- SiGe in Fmmm, (010) surface, 14.3 Å film, hydrogen-capped: HSEsol ionization potential 4.62 eV